Simulation summary

compound	system	method	remark	result
CCHCH2CCCHCHC adsorbed on Rh(211) precovered with 5.6 O per nm²	1.07 nm² cell	optB88-vdW//rev-vdW-DF2	the same calculation in rev-vdW-DF2 missed its lab check on clean surfaces; the surface itself rearranges; the layer rearranges into a higher form than its reference, and a lower one may exist; the search may have missed a lower arrangement of the layer	formation energy relative to CH4(g) and H2(g) 8.93 eV; change in E_ads with respect to the pristine surface (positive = less strongly bound) 1.40 eV
Ir(C2H4)2Cp adsorbed on Ir(111) precovered with 7.4 O per nm²	cell cross-section 1.61 nm^2	r2SCAN+rVV10//rev-vdW-DF2	the same calculation in rev-vdW-DF2 missed its lab check on clean surfaces	formation energy (against Ir(C2H4)2Cp(g)) -1.81 eV; change in E_ads with respect to the pristine surface (positive = less strongly bound) -0.41 eV
CH3CH2O on Ru(0001) with 1.3 DMBD nm⁻² preadsorbed	1.59 nm² cell, dmbd: 2,3-dimethylbutadiene	optB88-vdW//rev-vdW-DF2	the same calculation in rev-vdW-DF2 missed its lab check on clean surfaces	ΔE_form with CH4, H2O and H2 gases as the energy reference 0.72 eV
cyclo-C(CC)CHCHCHCH adsorbed on the Al/Ru-terminated RuAl(110) surface	-	optB88-vdW//rev-vdW-DF2	the same calculation in rev-vdW-DF2 missed its lab check	formation energy relative to CH4(g) and H2(g) 7.53 eV
C_Si near the SiO2/4H-SiC polar-face interfaces (model 3)	4.1 Å into the amorphous SiO2 from interface 1, the Si face, (0001), of 4H-SiC against SiO2, at a site bonded to 4 O, Fermi level at the VBM of 4H-SiC, against graphite and Si	HISS	one site in one model; not checked against measurements	formation energy of the +1 charge state 6.93 eV
CH2CH2OH adsorbate on the Mo(110) slab with a pre-existing adlayer of 2.3 Cp rings/nm²	cell cross-section 1.75 nm^2	optB88-vdW//rev-vdW-DF2	the same calculation in rev-vdW-DF2 missed its lab check on clean surfaces	ΔE_form with CH4, H2O and H2 gases as the energy reference 1.21 eV
Al(Me-amd) adsorbed on Al-terminated Ni2Al3(10-11)	Me-amd: N,N'-dimethylacetamidinate	rev-vdW-DF2	this method missed its lab check	formation energy (reference phases: Al(s), CH4(g), NH3(g), H2(g)) 2.21 eV
SiH3SiHSiH3 adsorbed on the CH2CHCH2-precovered (3.4 nm⁻²), Co/Si-terminated CoSi(100) surface	cell cross-section 1.17 nm^2	optB88-vdW//rev-vdW-DF2	the same calculation in rev-vdW-DF2 missed its lab check on clean surfaces; the layer rearranges into a higher form than its reference, and a lower one may exist	formation energy relative to SiH4(g) and H2(g) -0.95 eV; change in E_ads with respect to the pristine surface (positive = less strongly bound) 2.12 eV